## Rh4Zn3Ge (P4/mmm), element: Zn
PBEsol, harmonic results
PBEsol rms displacement of Zn along one axis at 298 K: 0.069 Å